Calculated properties

At the PET-OMat-S (machine-learned potential) level, Cd₂PTi₆ (P6̄2m, No. 189) shows a V/N of 17.6 Å^3/atom.
At the CHGNet 0.3.0 (machine-learned potential) level, Pb₄Se₃Te₃Zn₂ (Cm, No. 8) (at 1.5 gigapascals) shows a V/N of 30.1 Å^3/atom.